| Formula | Functional | Remark | Result |
|---|---|---|---|
| InAlAs$_2$(001)/Er interface | r2SCAN | - | interface energy per unit area -2.98 J m-2 |
| amorphous Ge0.9Mg0.1O1.9 on GaN | dielectric-dependent PBE0 | a learned potential made the glass | calculated band gap of the dielectric 6.279 eV |
| Pmc2$_1$ AlInN$_2$(110) [wurtzite (10-10)] with a P4$_2$/mnm IrO$_2$(101) overlayer | r2SCAN+rVV10 | this method failed a lab check: work of separation | ideal work of separation (W$_{sep}$) 1.63 J m-2 |
| largely disordered Al$_3$Os in contact with HfO$_2$, with 2 interfacial O atoms per nm² | r2SCAN | a learned potential made the glass; this method failed its lab check | effective metal work function 3.679 eV |
| Gd3Si5 on 4H-SiC(000-1) | r2SCAN | - | interface energy per unit area 1.67 J m-2 |
| P-4m2 AlGaAs$_2$(100) [zincblende (110)] covered by P-4m2 InGaAs$_2$(100) [zincblende (110)] | HSE06 | not checked against measurements | valence-band offset (film minus the substrate) 0.41 eV; conduction-band offset (film minus the substrate) -0.77 eV |
| Pmmn Ag3Sn(001) on P63/mmc La(0001) | r2SCAN+rVV10 | - | ideal work of separation (W$_{sep}$) 2.10 J m-2; minimum interfacial distance 2.99 Å; Φ(film) − Φ(substrate) 1.08 eV |
| interface between Ga(010) and AlF$_3$(10−10) | r2SCAN+rVV10 with HSE06 band edges | - | electron barrier height 2.24 eV |